DFT results

rev-vdW-DF2 predicts that Co(CH$_{2}$CHCH)(ads) on CoSi$_{2}$(111) with Si termination has a shortest Co–Si bond length between adsorbate and surface of 2.29 Å, a shortest bond between an Co atom of the adsorbate and an Co atom of the surface of 2.57 Å, a shortest C–Si bond length between adsorbate and surface of 1.87 Å, a longest cobalt-carbon bond length in the adsorbate of 2.14 Å, a longest carbon-hydrogen bond length in the adsorbate of 1.10 Å and a r(C–C) within the adsorbate of 1.42 Å.

rev-vdW-DF2 gives Co(iPr-amd) adsorbed on Co/Si-terminated CoSi(100) (iPr-amd: N,N'-diisopropylacetamidinate) a shortest Co–Si bond length between adsorbate and surface of 2.17 Å, a shortest bond between an Co atom of the adsorbate and an Co atom of the surface of 2.51 Å, a shortest N–Co bond length between adsorbate and surface of 1.98 Å, a shortest N–Si bond length between adsorbate and surface of 1.87 Å, a d$_{max}$(C-C) within the adsorbate of 1.53 Å and an internal Co-N bond length of the adsorbate of 2.08 Å.